DFT results

When the reaction O-H* + SiH(NMe2)3 → O-SiH(NMe2)2* + HNMe2 (SiH(NMe2)3 = tris(dimethylamino)silane) at a full inhibitor layer of (dimethylamino)trimethylsilane (bound by SiMe3(NMe2) + H* → SiC3H9* + C2H7N; 2.8 per nm²), less one molecule per cell, on a-SiO2 with a surface OH coverage of 4.1 per nm² (surface cell area 1.45 nm², p = 10 Pa) is calculated with transition-state theory on rev-vdW-DF2//r2SCAN+rVV10 (remark: not checked against measurements; a higher saddle may lie on the way; an unconfirmed saddle; one patch of a glass that a learned potential made; the by-product is still bonded; the slab has a lower form; with estimated vibrations), the common logarithm of the net per-site reaction rate in s⁻¹ at 150 °C, competition from other reactions ignored is -7.8, the common logarithm of the net per-site reaction rate in s⁻¹ at 250 °C, competition from other reactions ignored is -6.9 and the common logarithm of the net per-site reaction rate in s⁻¹ at 350 °C, competition from other reactions ignored is -6.3.